We ran RPBE//rev-vdW-DF2 on dissociation of adsorbed Al(CH₃)₃ into adsorbed Al(CH₃)₂ and CH₃ on Al/Ni-terminated NiAl(110) with 1.2 1,4-diisopropyl-1,4-diazabutadiene (iPr-dad) per nm² already adsorbed (1.64 nm² cell, iPr-dad: 1,4-diisopropyl-1,4-diazabutadiene) (remark: the clean surface's cell may differ in width) and found that its ΔEa,app (covered − clean), with gas-phase reference states is 0.49 eV. When (CH₃)₂NNH₂(ads) → CH₃N(CH₂)NH₂(ads) + H(ads) on Mo(110) at a C₆H₆ precoverage of 1.7 nm⁻² (surface cell area 1.75 nm²) is calculated with r²SCAN+rVV10//rev-vdW-DF2 (remark: the same calculation in rev-vdW-DF2 missed its lab check on clean surfaces' barriers; the clean surface's cell may differ in width), the ΔEa,app (covered − clean), with gas-phase reference states is 0.33 eV. When the decomposition of MoO₂Cl₂* to MoO₂Cl* + Cl* over silicon-terminated Mo₃Si(110) with preadsorbed iodine (5.9 atoms/nm²) (surface cell area 1.35 nm²) is calculated with RPBE//rev-vdW-DF2 (remark: the barrier may be far too high, as the path may not begin at the reactant's lowest pose; the layer rearranges into a higher form than its reference, and a lower one may exist; it binds differently on the clean surface), the ΔEa,app (covered − clean), with gas-phase reference states is 3.85 eV. When H transfer from adsorbed CH₃CH₂OH to the surface, leaving adsorbed CH₂CH₂OH, on Rh(111) already bearing 1.9 MeCp ligands per square nanometer (surface cell area 1.57 nm²) is calculated with rev-vdW-DF2 (remark: this method missed its lab check on clean surfaces' barriers; it binds differently on the clean surface; the clean surface's cell may differ in width), the ΔEa,app (covered − clean), with gas-phase reference states is 0.22 eV.